PBE run on HfTi3S2O6 (space group C2/m) finished: mean O–neighbor distance (3 nearest neighbors) = 2.043 Å, mean S–neighbor distance (3 nearest neighbors) = 2.422 Å